At the r2SCAN+U level, Mn(CO3)2 (space group P2_1/c) shows a local magnetic moment on Mn of 2.70 μ_B.